{"compound": "amorphous InGaZnO4 (cooled at 270 K/ps)", "system": "O atom (bonded to 1 In, 2 Ga and 1 Zn; 3.56 Å from the defect) at interstitial H (charge +1; as a hydroxyl; nearest metals Ga at 2.6 Å, Zn at 2.7 Å, In at 2.7 Å, In at 3.0 Å and In at 3.0 Å)", "method": "DFT-r2SCAN", "remark": "such values missed their lab check; a learned potential made the glass; includes a lasting rearrangement of the glass; the sign means little, as η is near 1", "oxygen-17 quadrupolar coupling C_Q [MHz]": 2.03, "asymmetry ηQ of the quadrupole coupling tensor": 0.92}